Cu₂O:K ([K] = 10^19.6 cm⁻³, growth temperature 600 °C, anion share 0.65) | VASP (PBEsol with hybrid band edges) | acceptor level measured from the valence-band edge 0.145 eV
GaSb:Be ([Be] = 10^20.1 cm⁻³, growth temperature 700 °C, anion share 0.83) | Our DFT code (r2SCAN) (remark: in holes, at the solubility limit) | log₁₀(doping limit/cm⁻³) 20.60
AlGaIn₂As₄/AlGaAsSb heterostructure with a cation-first interface and +0.25% strain in AlGaAsSb | Our DFT code (LDA) (remark: positive if it keeps its carrier in the second material) | offset between the valence band maxima 0.231 eV | conduction band offset (CBO) -0.328 eV
(010) RhOF surface in Pmn2₁, #31 | DFT (r2SCAN) | ionisation energy 5.79 eV
WSe₂:Nb ([Nb] = 10^20.51 cm⁻³, growth temperature 1100 °C, anion share 0.7) | Our DFT code (r2SCAN) (remark: an upper limit) | log₁₀(compensating charge density/cm⁻³) 12
YIr₂B₂ in Fddd, #70 | DFT (r2SCAN) | net spin moment 0.00 μB/atom
Ni₂NbAl in Fm-3m, #225 | DFT (r2SCAN) | ρ_calc 7.49 g/cm³ | energy relative to the most stable decomposition products 19 meV/atom | atomisation energy per atom 5.28 eV per atom | D(E_F) 0.54 per eV per atom
Ac₂C₂Te in C2/m, #12 | r2SCAN+rVV10 | average volume per atom 25.9 Å³ per atom
NaThIr in Cmcm | r2SCAN+rVV10 | average volume per atom 27.8 Å³ per atom
La2Ir3Pt in R-3m | DFT (r2SCAN) | average volume per atom 19.2 Å³ per atom
ZnGaAsBr in P63/mmc | r2SCAN+rVV10 | ρ_calc 4.89 g/cm³ | energy relative to the most stable decomposition products 85 meV/atom | atomisation energy per atom 2.83 eV per atom
Rh6PbGe3Sb in P-6m2 | DFT (r2SCAN) | net spin moment 0.00 μB/atom
marcasite-type FeP2 in Pnnm | DFT (r2SCAN) | formation enthalpy -0.43 eV per atom; vs measured: formation enthalpy -46 kcal/mol (298 K)
Be₉Te₆Se₂Br₂ in Pmm2, #25 | r2SCAN+rVV10 | ρ_calc 4.71 g/cm³ | energy relative to the most stable decomposition products 39 meV/atom | atomisation energy per atom 3.70 eV per atom
GaCl2 in Pnna | DFT (r2SCAN) | formation enthalpy -1.17 eV per atom; vs measured: formation enthalpy -1.216 eV/atom
Br|Si3|CH3 with 12×10¹² electrons per cm² | VASP (PBE, rigid bands) | electric-field-induced band gap shift 24 meV | capacitance equivalent thickness 1.48 nm
pyroxene-type BiGaO₃ | DFT (r2SCAN) | ρ_calc 7.80 g/cm³ | energy relative to the most stable decomposition products 16 meV/atom | atomisation energy per atom 4.41 eV per atom
Ag₂HfBr₆ in R-3, #148 | hybrid DFT (HSE06) | computed E_g^dir 3.49 eV
Si: silicon with 3 As added and 4 Si removed, in charge state +1, structure 1455d5 | Our DFT code (PBEsol) | E − E_start -0.48 eV
ErNi₂Sn₂ in P4/nmm, #129 | DFT (r2SCAN) (remark: 4f moments left out) | net spin moment 0.00 μB/atom
(111) TaCo₂Ni surface in P4/mmm, #123 | learned potential, on a structure that it relaxed and DFT didn't | N adsorption energy from a machine-learned potential (structure relaxed with the same potential) -0.63 eV
K₃ScBr₆ in R-3, #148 | r2SCAN+rVV10 | formation enthalpy -1.97 eV per atom
Ba₃PbNd₈Pd₄O₂₀ in Pnc2, #30 | DFT (r2SCAN) | average volume per atom 15.1 Å³ per atom
LaPt₃Be₂ in P6/mmm, #191 | DFT (PBE) | ρ_calc 12.96 g/cm³ | energy relative to the most stable decomposition products -77 meV/atom | atomisation energy per atom 5.67 eV per atom | D(E_F) 0.34 per eV per atom